DFT results

La at the Mo Σ3 (111) symmetric tilt GB with [1-10] tilt axis (bcc), solute on the Mo site 1.9 Å away from the interface plane, boundary area of 0.69 nm² per solute atom | DFT (r2SCAN) (remark: this method missed its lab check) | segregation energy from a substitutional site in bulk Mo (negative if bound): -2.06 eV